DFT results

According to DFT-PBEsol, LaZrCo2Pb2 [P-3m1, no. 164] has a density of states within about 0.2 eV of the Fermi level of 0.603 states/eV per atom, a shear modulus (Hill average) of 50.90 GPa, a Young's modulus (Hill average) of 129.5 GPa, an elastic constant C11 of 186.8 GPa, an elastic constant C12 of 70.79 GPa and an elastic constant C13 of 62.36 GPa.
According to SCAN, ordered NbGe0.25Sn0.75 [P-43m, no. 215] has a density of states within about 0.2 eV of the Fermi level of 1.179 states/eV per atom.
According to DFT-PBEsol, SrCaIr2Fe2Si4 [C222, no. 21] has a density of states within about 0.2 eV of the Fermi level of 0.649 states/eV per atom, a shear modulus (Hill average) of 78.17 GPa, a Young's modulus (Hill average) of 192.9 GPa, a Poisson's ratio (Hill average) of 0.234, a longitudinal speed of sound in a polycrystal of 5.469 km/s and a transverse speed of sound in a polycrystal of 3.224 km/s.
According to rVV10, nickel phosphorus triselenide [C2/m, no. 12] (+1.2% biaxial strain in the (001) plane) (remark: not the ground state) has a density of states within about 0.2 eV of the Fermi level of 0.488 states/eV per atom, a spin polarisation near the Fermi level of 15.94 %, a largest spin moment on one atom of 1.063 μB, an energy relative to the unstrained cell of 2.560 meV/atom and a mean in-plane stress, positive in tension of 1.540 GPa.